* Au diffusion along the coincidence interface of Cu(111) with Ti-terminated TiN(111), matched at 4:3 surface cells, rotated by 30°, TiN strained by -2.4% and -2.4%: r2SCAN (remark: this method missed its lab check; an idealized interface) migration energy of the Au–vacancy pair on Cu sites along [-101] 0.76 eV, migration energy of the Au–vacancy pair on Cu sites along [1-21] 0.76 eV